Computed values

TiN(100) (clean surface), bis(ethylbenzene)molybdenum adsorbed on a full inhibitor layer of pyridine (bound by pyridine → C5H4N* + ½ H2; 4.5 per nm²), A = 1.78 nm², P = 10 Pa; transition-state theory on optB88-vdW//r²SCAN+rVV10 (remark: not checked against measurements; a structure isn't fully relaxed; its electronic state is in doubt; with estimated vibrations); log10 of the fractional coverage of physisorbed or chemisorbed intact molecules in equilibrium with the gas at 250 °C, not counting reactions: -7.0